Q: What does PBEsol on r2SCAN+rVV10 geometries give for a free-standing (001) film of 7 cation layers cut from tetragonal (P42/nmc) HfO2 (indexed on a 3.6 × 3.6 × 5.2 Å cell, bare) (remark: not checked against measurements)?
A: The surface energy σ (mean of both faces) is 1.4 J m-2, the excess energy over the monoclinic bulk crystal (space group P21/c) is 462.0 meV per cation, the E_rel of the parent crystal (reference: bulk monoclinic P21/c) is 134.8 meV per cation and the vacuum-level difference ΔE_vac between the two sides (absolute value) is 0.01 eV.

Q: What does one-shot HSE06 on r2SCAN+rVV10 orbitals and geometries give for a freestanding Hf₀.₅Zr₀.₅O₂ membrane with (001) faces and 6 cation layers, derived from the tetragonal P42/nmc polymorph (hkl relative to a 3.6 Å × 3.6 Å × 5.2 Å cell, alternating Hf and Zr cation planes, each surface covered with 2 HF per 26 Å² cell) (remark: not checked against measurements; it may have no barrier to the lower form; only metastable)?
A: The surface energy σ (mean of both faces, relative to the crystal and free HF at 0 K) is -0.5 J m-2, the relative energy (references: bulk monoclinic P21/c and free HF, 0 K) is 0.9 meV per cation and the [E(slab + n HF) − E(bare slab) − n E(HF)]/n is -1.412 eV.

Q: What does LDA on r2SCAN+rVV10 geometries give for an unsupported 6-cation-layer ZrO₂ (100) slab cleaved from the centrosymmetric orthorhombic Pbcn phase (hkl in the 5.0 × 5.6 × 5.2 Å cell setting, 2 H₂O/29 Å² adsorbed on each face) (remark: the same calculation in r2SCAN+rVV10 missed its lab check; the Pbcn crystal isn't quite a minimum)?
A: The surface energy σ (mean of both faces, relative to the crystal and free H2O at 0 K) is -0.4 J m-2 and the [E(slab + n H₂O) − E(bare slab) − n E(H₂O)]/n is -2.339 eV.

Task: estimate the one-shot HSE06 on r2SCAN+rVV10 orbitals and geometries result for a free-standing (001) film of 6 cation layers cut from θ (C2/m) Al2O3 (indexed on a 11.8 × 2.9 × 5.6 Å cell, 2×1 cell, with 1 NH3 taken up on each face per 34 Å² cell) (remark: not checked against measurements).
Answer: surface energy σ (mean of both faces, relative to the crystal and free NH3 at 0 K) 1.2 J m-2, excess energy over the bulk corundum-type α phase (space group R3̄c) and isolated NH₃ at 0 K 253.0 meV per cation, energy of the crystal that it was cut from relative to the bulk α (corundum, R-3c) phase 45.1 meV per cation and [E(slab + n NH₃) − E(bare slab) − n E(NH₃)]/n -2.522 eV

Task: estimate the PBEsol on r2SCAN+rVV10 geometries result for free-standing rs-AlN(110) (bulk space group Fm-3m, thickness of 9 cation layers) (without adsorbed species) (remark: not checked against measurements).
Answer: surface energy σ (mean of both faces) 3.4 J m-2, energy relative to bulk wurtzite (P63mc) 753.4 meV per cation, energy of the crystal that it was cut from relative to the bulk wurtzite (P63mc) phase 207.2 meV per cation and vacuum-level difference ΔE_vac between the two sides (absolute value) 0.01 eV

Task: estimate the PBEsol on r2SCAN+rVV10 geometries result for a freestanding (001)-oriented rutile TiO₂ (P42/mnm) film 10 cation layers thick (+2% equibiaxial strain, adsorbate-free) (remark: not checked against measurements).
Answer: surface energy σ (mean of both faces, relative to the equally strained crystal) 1.3 J m-2 and vacuum-level difference ΔE_vac between the two sides (absolute value) 0.03 eV

Q: What does RPBE//rev-vdW-DF2 give for the (201) surface of HfSi [Pnma] (outer planes as cut: Si/Si/HfSi/Hf at depths of 0.0/0.3/0.9/1.5 Å, axes: 6.9 × 3.8 × 5.2 Å) (remark: not checked against measurements)?
A: The surface energy σ (at mid-range chemical potentials) is 1.9 J m-2.

Task: estimate the GGA-PBEsol result for the (335) Al surface [Fm3̄m, No. 225] (vicinal to (111), no surface reconstruction) (remark: not checked against measurements).
Answer: surface energy σ 1.1 J m-2
As measured, Al (fcc, Fm-3m) has a mean surface energy of 1.14 J/m².

Task: estimate the r2SCAN+rVV10 result for a free-standing (100) film of 6 cation layers cut from β (C2/m) Ga2O3 (indexed on a 12.2 × 3.0 × 5.8 Å cell, at +2% biaxial strain, bare) (remark: not checked against measurements).
Answer: surface energy σ (mean of both faces, relative to the equally strained crystal) 1.0 J m-2, energy relative to the bulk β (C2/m) phase without strain 202.3 meV per cation, energy of the equally strained crystal that it was cut from relative to the bulk β (C2/m) phase without strain 17.1 meV per cation and vacuum-level difference ΔE_vac between the two sides (absolute value) 0.00 eV

Task: estimate the PBEsol on r2SCAN+rVV10 geometries result for a freestanding (101̄0)-oriented film of wurtzite ZnO (P63mc, 6 cation layers thick) (2×1 cell of area 34 Å², 2 O on each side replaced one-for-one with NH) (remark: not checked against measurements; unsure, as the film's gap is nearly or fully closed in r2SCAN+rVV10).
Answer: surface energy σ (mean of both faces, relative to the crystal and free NH3 and H2O at 0 K) 1.3 J m-2, energy relative to the bulk wurtzite (P63mc) phase and free NH3 and H2O at 0 K 235.5 meV per cation and formation energy per NH replacing one O of the pristine slab, using NH₃ and producing H₂O (negative if favorable) 0.365 eV

Q: What does r2SCAN+rVV10//rev-vdW-DF2 give for the (201) surface of NiSi [Pnma] (outer planes as cut: Si/Si/Ni/Si at depths of 0.0/0.3/0.6/0.8 Å, axes: 5.2 × 3.4 × 5.6 Å) (remark: not checked against measurements)?
A: The surface energy σ (at mid-range chemical potentials) is 2.4 J m-2.

Q: What does r2SCAN+rVV10//rev-vdW-DF2 give for the (111) Rh₂Si surface [Pnma, No. 62] (outer planes as cut: Rh/Rh/Rh/Rh at depths of 0.0/0.2/0.4/0.5 Å, axes: 5.5 × 3.9 × 7.4 Å) (remark: not checked against measurements)?
A: The surface energy σ (at mid-range chemical potentials) is 3.1 J m-2.

Q: What does RPBE//rev-vdW-DF2 give for the (101) Ni₂Si surface [Pnma, No. 62] (outer planes as cut: Ni/Ni/Ni/Si at depths of 0.0/0.1/0.4/0.7 Å, axes: 5.0 × 3.7 × 7.0 Å) (remark: not checked against measurements)?
A: The surface energy σ (at mid-range chemical potentials) is 2.1 J m-2.

Task: estimate the optB88-vdW//rev-vdW-DF2 result for the (112) Al₃V surface [I4/mmm, No. 139] (axes: 3.8 × 3.8 × 8.3 Å) (remark: not checked against measurements).
Answer: surface energy σ 1.6 J m-2

Q: What does optB88-vdW//rev-vdW-DF2 give for the (100) Mo₃Si surface [Pm3̄n, No. 223] (outer planes as cut: Mo2Si/Mo/Mo2Si/Mo at depths of 0.0/1.2/2.4/3.7 Å) (remark: not checked against measurements)?
A: The surface energy σ (at mid-range chemical potentials) is 2.4 J m-2.

Q: What does optB88-vdW//rev-vdW-DF2 give for the (211) Al₂Cu surface [I4/mcm, No. 140] (outer planes as cut: Cu/Al/Al/Al at depths of 0.0/0.2/0.5/0.7 Å, axes: 6.0 × 6.0 × 4.9 Å) (remark: not checked against measurements)?
A: The surface energy σ is 1.2 J m-2.